Computed values

With r2SCAN+rVV10, we obtain for Sn(SCN)F in Pnma an elastic shear modulus of 8.3 GPa, a Young's modulus of 21.7 GPa, a Poisson's coefficient ν of 0.30, a mass density of 3.35 g/cc, a bulk modulus −V(∂P/∂V) of 16.3 GPa and a universal anisotropy index (5G_V/G_R + K_V/K_R − 6) of 1.9.

With r2SCAN+rVV10, we obtain for Sr2CaSb2 in P-3m1 an elastic shear modulus of 14.6 GPa, a Young's modulus of 38.5 GPa, a Poisson's coefficient ν of 0.31, a mass density of 4.19 g/cc, a bulk modulus −V(∂P/∂V) of 34.0 GPa and a universal anisotropy index (5G_V/G_R + K_V/K_R − 6) of 1.7.

With r2SCAN meta-GGA, we obtain for YAgAl in Imm2 an elastic shear modulus of 45.2 GPa, a Young's modulus of 114 GPa, a Poisson's coefficient ν of 0.26, a mass density of 5.76 g/cc, a bulk modulus −V(∂P/∂V) of 80.6 GPa and a universal anisotropy index (5G_V/G_R + K_V/K_R − 6) of 0.10.

Calculations on Ba5Hf4S13 in I4/mmm with r2SCAN+rVV10 yield an elastic shear modulus of 40.6 GPa, a Young's modulus of 103 GPa, a Poisson's coefficient ν of 0.27, a mass density of 5.39 g/cc, a bulk modulus −V(∂P/∂V) of 74.5 GPa and a universal anisotropy index (5G_V/G_R + K_V/K_R − 6) of 0.47.

Calculations on Th2AlH4 in I4/mcm with r2SCAN meta-GGA yield an elastic shear modulus of 68.8 GPa, a Young's modulus of 168 GPa, a Poisson's coefficient ν of 0.22, a mass density of 8.66 g/cc, a bulk modulus −V(∂P/∂V) of 101 GPa and a universal anisotropy index (5G_V/G_R + K_V/K_R − 6) of 0.05.

Calculations on V2Mo3Cr2 in C2/m with r2SCAN meta-GGA yield an elastic shear modulus of 110 GPa, a Young's modulus of 273 GPa, a Poisson's coefficient ν of 0.24, a mass density of 8.28 g/cc, a bulk modulus −V(∂P/∂V) of 172 GPa and a universal anisotropy index (5G_V/G_R + K_V/K_R − 6) of 0.26.

With r2SCAN meta-GGA, we obtain for Sc3S4 in Cmmm an elastic shear modulus of 55.1 GPa, a Young's modulus of 134 GPa, a Poisson's coefficient ν of 0.21, a mass density of 3.13 g/cc, a bulk modulus −V(∂P/∂V) of 77.3 GPa and a universal anisotropy index (5G_V/G_R + K_V/K_R − 6) of 0.28.

With r2SCAN+rVV10, we obtain for C6H4Cl2CuN2 in P21/c an elastic shear modulus of 5.2 GPa, a Young's modulus of 13.9 GPa, a Poisson's coefficient ν of 0.34, a mass density of 2.03 g/cc, a bulk modulus −V(∂P/∂V) of 14.4 GPa and a universal anisotropy index (5G_V/G_R + K_V/K_R − 6) of 2.4.

Calculations on RuPtAl2 in P4/mmm with r2SCAN meta-GGA yield an elastic shear modulus of 105 GPa, a Young's modulus of 271 GPa, a Poisson's coefficient ν of 0.29, a mass density of 10.6 g/cc, a bulk modulus −V(∂P/∂V) of 217 GPa and a universal anisotropy index (5G_V/G_R + K_V/K_R − 6) of 0.25.

Calculations on CaAg(SO4)2 in P-1 with r2SCAN meta-GGA yield an elastic shear modulus of 15.5 GPa, a Young's modulus of 40.2 GPa, a Poisson's coefficient ν of 0.29, a mass density of 3.56 g/cc, a bulk modulus −V(∂P/∂V) of 17.5 GPa and a universal anisotropy index (5G_V/G_R + K_V/K_R − 6) of 10.

Calculations on BaLaNi4Si2 in P-6m2 with r2SCAN meta-GGA yield an elastic shear modulus of 34.2 GPa, a Young's modulus of 91.3 GPa, a Poisson's coefficient ν of 0.34, a mass density of 6.33 g/cc, a bulk modulus −V(∂P/∂V) of 90.9 GPa and a universal anisotropy index (5G_V/G_R + K_V/K_R − 6) of 2.8.

With r2SCAN+rVV10, we obtain for C14H10N4 in P-1 an elastic shear modulus of 7.6 GPa, a Young's modulus of 19.9 GPa, a Poisson's coefficient ν of 0.32, a mass density of 1.49 g/cc, a bulk modulus −V(∂P/∂V) of 13.9 GPa and a universal anisotropy index (5G_V/G_R + K_V/K_R − 6) of 8.4.